At the r²SCAN and HSE06 level, Gd₃AlO₆ (gadolinium aluminum oxide) in Cmc2₁, No. 36 shows an elastic constant (C44) of 61.6 GPa, an elastic constant (C55) of 54.2 GPa and an elastic constant (C66) of 49.8 GPa.
At the HSE06 + SOC level, CaAuScSe3 in P21/m shows a undoped conductivity over relaxation time (best conducting, 300 K) of 0.084 ×10¹⁸ per Ω m s, a undoped conductivity over relaxation time (best conducting, 600 K) of 1.2 ×10¹⁸ per Ω m s, a undoped conductivity over relaxation time (best conducting, 900 K) of 3.5 ×10¹⁸ per Ω m s, a undoped conductivity over relaxation time (second, 300 K) of 0.033 ×10¹⁸ per Ω m s, a undoped conductivity over relaxation time (second, 600 K) of 0.58 ×10¹⁸ per Ω m s and a undoped conductivity over relaxation time (second, 900 K) of 1.9 ×10¹⁸ per Ω m s.
According to r2SCAN, hexagonal Mn₅Si₃ in P6₃/mcm, No. 193 has a mean phonon frequency (Mn) of 212 cm-1 and a mean phonon frequency (Si) of 320 cm-1.
At the r²SCAN+rVV10 level, Pt₂SnSe₆ (platinum tin selenide) in C2/m, No. 12 (evaluated at temperature T = 300 K) shows a median free path (heat carriers) of 92 nm, a median speed (heat carriers) of 2.3 km/s and a median lifetime (heat carriers) of 35 ps.
At the HSE06 + SOC level, electrons in Zn₄P₆ON₁₂ in I4̄3m, No. 217 shows a Seebeck coefficient at 900 K (doping 1e+18 per cm³) of -700 μV/K, a Seebeck coefficient at 900 K (doping 1e+19 per cm³) of -502 μV/K, a Seebeck coefficient at 900 K (doping 1e+20 per cm³) of -304 μV/K and a Seebeck coefficient at 900 K (doping 1e+21 per cm³) of -108 μV/K.
According to r²SCAN+rVV10 and r²SCAN, DySBr in Pmmn, No. 59 has a mean longitudinal polar phonon of 29 meV.
According to r2SCAN, Cu₂InGaS₄ (copper indium gallium sulfide) in I4̄2m, No. 121 (evaluated at temperature T = 600 K) has a cubic forces at classical thermal displacements percent of harmonic of 30, a four phonon percent of heat carrying phonons scattering of 27 and a tunnelling percent of conductivity of 5.
According to r²SCAN+rVV10, Ba3SiS5 in I4/mcm has a mean on site force constant (Ba) of 66 N/m, a mean on site force constant (Si) of 319 N/m and a mean on site force constant (S) of 115 N/m.